Computed values

We ran r2SCAN+rVV10 on tetragonal Au₂InAlSe₄ in I4̄, #82 and found that its asymmetry parameter η of the Se EFG tensor is 0.94.

When monoclinic Li₂InRhO₄ in P2/m, #10 is calculated with r2SCAN meta-GGA, the average volume per atom is 10.1 Å^3/atom.

When monoclinic V₄W₂C₃As₃ in C2/c, #15 is calculated with r2SCAN meta-GGA, the ΔH_f is -0.39 eV atom⁻¹.

We ran r2SCAN meta-GGA on monoclinic Ni₈GaSb₂ in C2/m, #12 and found that its D(E_F) with spin-orbit interaction is 0.75 per eV per atom.